Calculated properties

When the ligand transfer F* + AlCl(CH3)2 → CH3* + AlFCl(CH3), which hands CH3 to a top Al atom (originally bonded to 5 F; already with 1 CH3 in place of as many F) on 5-coordinate surface site on α-AlF$_3$(01-12) (A = 1.92 nm² per surface cell) is calculated with r2SCAN+rVV10 (remark: the ligand ends on another atom), the d(C-Al) in the product for the intended bond is 3.83 Å.